DFT results

Q: What does r2SCAN+U shifted to the HSE06 gap give for NiPtF6 (P-31c, No. 163)?
A: The direct absorption edge (α = 1 μm⁻¹) is 4.44 eV, the calculated energy difference ΔE (absorption onset minus band gap) is 0.20 eV, the direct absorption edge (α = 10 μm⁻¹) is 4.74 eV, the direct absorption coefficient at 589 nm is 0.00 per μm and the ideal solar cell efficiency η (thickness L = 0.5 μm, direct absorption) is 0.0 %.

Task: estimate the r2SCAN+rVV10 shifted to the HSE06 gap result for FrCu3S2 (P-3m1).
Answer: direct absorption edge (α = 1 μm⁻¹) 2.86 eV, calculated energy difference ΔE (absorption onset minus band gap) 0.21 eV, direct absorption edge (α = 10 μm⁻¹) 3.02 eV, direct absorption coefficient at 589 nm 0.00 per μm and ideal solar cell efficiency η (thickness L = 0.5 μm, direct absorption) 5.7 %

Q: What does r2SCAN+rVV10 shifted to the HSE06 gap give for Rb3GeS3 (C2/m, No. 12)?
A: The direct absorption edge (α = 1 μm⁻¹) is 3.41 eV, the calculated energy difference ΔE (absorption onset minus band gap) is 0.07 eV, the direct absorption edge (α = 10 μm⁻¹) is 3.65 eV, the direct absorption coefficient at 589 nm is 0.00 per μm and the ideal solar cell efficiency η (thickness L = 0.5 μm, direct absorption) is 1.6 %.

Q: What does r2SCAN shifted to the HSE06 gap give for RbB3O5 (P212121, No. 19)?
A: The direct absorption edge (α = 1 μm⁻¹) is 7.89 eV, the calculated energy difference ΔE (absorption onset minus band gap) is 0.55 eV, the direct absorption edge (α = 10 μm⁻¹) is 8.76 eV, the direct absorption coefficient at 589 nm is 0.00 per μm and the ideal solar cell efficiency η (thickness L = 0.5 μm, direct absorption) is 0.0 %.

Task: estimate the r2SCAN shifted to the HSE06 gap result for RaTa2V2O11 (R-3m, No. 166).
Answer: direct absorption edge (α = 1 μm⁻¹) 4.51 eV, calculated energy difference ΔE (absorption onset minus band gap) 0.40 eV, direct absorption edge (α = 10 μm⁻¹) 4.83 eV, direct absorption coefficient at 589 nm 0.00 per μm and ideal solar cell efficiency η (thickness L = 0.5 μm, direct absorption) 0.0 %

Task: estimate the r2SCAN+U shifted to the HSE06 gap result for FePO4 (Pc, No. 7).
Answer: direct absorption edge (α = 1 μm⁻¹) 4.38 eV, calculated energy difference ΔE (absorption onset minus band gap) 0.02 eV, direct absorption edge (α = 10 μm⁻¹) 4.44 eV, direct absorption coefficient at 589 nm 0.00 per μm and ideal solar cell efficiency η (thickness L = 0.5 μm, direct absorption) 0.0 %

Q: What does r2SCAN shifted to the HSE06 gap give for LiTlSrF6 (P312)?
A: The direct absorption edge (α = 1 μm⁻¹) is 6.09 eV, the calculated energy difference ΔE (absorption onset minus band gap) is 0.42 eV, the direct absorption edge (α = 10 μm⁻¹) is 6.49 eV, the direct absorption coefficient at 589 nm is 0.00 per μm and the ideal solar cell efficiency η (thickness L = 0.5 μm, direct absorption) is 0.0 %.

Task: estimate the r2SCAN+rVV10 shifted to the HSE06 gap result for WNCl3 (P-1, No. 2).
Answer: direct absorption edge (α = 1 μm⁻¹) 2.94 eV, calculated energy difference ΔE (absorption onset minus band gap) 0.11 eV, direct absorption edge (α = 10 μm⁻¹) 3.09 eV, direct absorption coefficient at 589 nm 0.00 per μm and ideal solar cell efficiency η (thickness L = 0.5 μm, direct absorption) 5.3 %

Task: estimate the r2SCAN+rVV10 shifted to the HSE06 gap result for C12H12BrIO2 (P-1, No. 2).
Answer: direct absorption edge (α = 1 μm⁻¹) 4.46 eV, calculated energy difference ΔE (absorption onset minus band gap) 0.04 eV, direct absorption edge (α = 10 μm⁻¹) 4.50 eV, direct absorption coefficient at 589 nm 0.00 per μm and ideal solar cell efficiency η (thickness L = 0.5 μm, direct absorption) 0.0 %

Task: estimate the r2SCAN+U shifted to the HSE06 gap result for CrNbO4 (Pbcn, No. 60).
Answer: direct absorption edge (α = 1 μm⁻¹) 3.55 eV, calculated energy difference ΔE (absorption onset minus band gap) 0.18 eV, direct absorption edge (α = 10 μm⁻¹) 3.83 eV, direct absorption coefficient at 589 nm 0.00 per μm and ideal solar cell efficiency η (thickness L = 0.5 μm, direct absorption) 1.0 %

Task: estimate the r2SCAN+rVV10 shifted to the HSE06 gap result for CsCdAuS2 (Cmme).
Answer: direct absorption edge (α = 1 μm⁻¹) 3.36 eV, calculated energy difference ΔE (absorption onset minus band gap) 0.28 eV, direct absorption edge (α = 10 μm⁻¹) 3.96 eV, direct absorption coefficient at 589 nm 0.00 per μm and ideal solar cell efficiency η (thickness L = 0.5 μm, direct absorption) 1.7 %

Task: estimate the r2SCAN+rVV10 shifted to the HSE06 gap result for C14H9NOS (P21, No. 4).
Answer: direct absorption edge (α = 1 μm⁻¹) 3.49 eV, calculated energy difference ΔE (absorption onset minus band gap) 0.05 eV, direct absorption edge (α = 10 μm⁻¹) 3.55 eV, direct absorption coefficient at 589 nm 0.00 per μm and ideal solar cell efficiency η (thickness L = 0.5 μm, direct absorption) 1.1 %

Task: estimate the r2SCAN+rVV10 shifted to the HSE06 gap result for Rb2HfSb2O6 (C2/m, No. 12).
Answer: direct absorption edge (α = 1 μm⁻¹) 4.58 eV, calculated energy difference ΔE (absorption onset minus band gap) 0.47 eV, direct absorption edge (α = 10 μm⁻¹) 4.68 eV, direct absorption coefficient at 589 nm 0.00 per μm and ideal solar cell efficiency η (thickness L = 0.5 μm, direct absorption) 0.0 %

Q: What does r2SCAN shifted to the HSE06 gap give for Er5(BO3)2F9 (C2/c, No. 15) (remark: 4f levels left out)?
A: The direct absorption edge (α = 1 μm⁻¹) is 8.50 eV, the calculated energy difference ΔE (absorption onset minus band gap) is 0.42 eV, the direct absorption edge (α = 10 μm⁻¹) is 8.80 eV, the direct absorption coefficient at 589 nm is 0.00 per μm and the ideal solar cell efficiency η (thickness L = 0.5 μm, direct absorption) is 0.0 %.

Q: What does r2SCAN+rVV10 shifted to the HSE06 gap give for C2H2Cl2N2PbS2 (P212121, No. 19)?
A: The direct absorption edge (α = 1 μm⁻¹) is 3.81 eV, the calculated energy difference ΔE (absorption onset minus band gap) is 0.11 eV, the direct absorption edge (α = 10 μm⁻¹) is 3.84 eV, the direct absorption coefficient at 589 nm is 0.00 per μm and the ideal solar cell efficiency η (thickness L = 0.5 μm, direct absorption) is 0.2 %.

Task: estimate the r2SCAN+rVV10 shifted to the HSE06 gap result for Sr2SnS4 (P21/m, No. 11).
Answer: direct absorption edge (α = 1 μm⁻¹) 3.20 eV, calculated energy difference ΔE (absorption onset minus band gap) 0.05 eV, direct absorption edge (α = 10 μm⁻¹) 3.91 eV, direct absorption coefficient at 589 nm 0.00 per μm and ideal solar cell efficiency η (thickness L = 0.5 μm, direct absorption) 2.7 %